Computed values

r2SCAN meta-GGA gives the (001) facet of barium niobium oxide (Ba2Nb5O9) in P4/mmm an E_ads(F) from r2SCAN of -2.624 eV.